First-principles data

- trigonal Rh$_{2}$In$_{2}$Sn (P$\bar{3}$m1), +3% biaxial strain in the (0001) plane: r2SCAN meta-GGA (remark: without LO-TO splitting) maximum zone-center phonon frequency (no LO-TO splitting) 205 1/cm
- monoclinic Li$_{2}$Ge$_{4}$Sb$_{5}$As (Cm): HSEsol+SOC V/N 27.2 Å^3/atom
- trigonal Sr$_{2}$CaSe$_{3}$ (P$\bar{3}$m1): DFT (PBEsol) directional harmonic mean hole mass ⟨1/m$_{h}$*⟩⁻¹ 0.390 m_0, modulus of rigidity (Hill average) 30.54 GPa, Young's modulus (Voigt–Reuss–Hill average) 75.41 GPa, C11 85.33 GPa, C12 24.48 GPa
- Ti4Pt3NiGe4 (R3m): DFT (PBEsol) average electron effective mass 2.12 m_0
- CoNi2InSb (P3m1): r2SCAN meta-GGA V/N 15.3 Å^3/atom
- orthorhombic CsRbTe$_{2}$ (Pmc2$_{1}$), -2% biaxial strain in the (001) plane: r2SCAN meta-GGA V/N 42.4 Å^3/atom
- orthorhombic Ir$_{2}$In$_{2}$B (Immm), at 3 GPa: HSE12 calculated band gap 0.00 eV
- tetragonal Ba$_{2}$Lu$_{2}$O$_{5}$ (P4/mmm): DSH+SOC calculated band gap 4.70 eV
- cubic MgTiZn$_{2}$ (Fm$\bar{3}$m): HSE06 hybrid DFT bulk modulus B 86 GPa
- HfZrTiSe6 (P312), at 1.5 GPa: HSE06+D3(BJ) V/N 21.9 Å^3/atom
- tetragonal OsTl$_{2}$ (I4/mmm): r2SCAN meta-GGA V/N 22.0 Å^3/atom
- orthorhombic Re$_{2}$FeSn$_{3}$ (Cmmm): DFT-LDA formation energy from the elements 0.22 eV per atom
- tetragonal YZr$_{2}$Cu (P4mm): DFT (PBEsol) (remark: without LO-TO splitting) maximum zone-center phonon frequency (no LO-TO splitting) 189 1/cm
- triclinic WRu (P$\bar{1}$): r2SCAN meta-GGA V/N 14.7 Å^3/atom
- tetragonal RuTi$_{2}$ (I4/mmm): r2SCAN meta-GGA density of states N(E) averaged over approximately E$_{F}$ ± 0.2 eV 0.973 states/eV per atom, Fermi velocity averaged over the Fermi surface 3.041 10⁵ m/s, modulus of rigidity (Hill average) 87.94 GPa, Young's modulus (Voigt–Reuss–Hill average) 225.9 GPa, C11 348.2 GPa, C12 88.95 GPa
- hexagonal Mg$_{3}$N$_{2}$ (P6$_{3}$/mmc): DFT (PBEsol) wavenumber of the lowest-lying optical phonon at the Brillouin zone centre (negative if imaginary) 138.0 1/cm, lattice thermal conductivity (κ$_{xx}$ + κ$_{yy}$ + κ$_{zz}$)/3 at 300 K 10.34 W m⁻¹ K⁻¹, κ$_{L}$ (⊥ c, 300 K) 8.973 W m⁻¹ K⁻¹, lattice thermal conductivity in the c direction at 300 K 13.07 W m⁻¹ K⁻¹, average lattice thermal conductivity of the isotopically pure crystal at 300 K 10.53 W m⁻¹ K⁻¹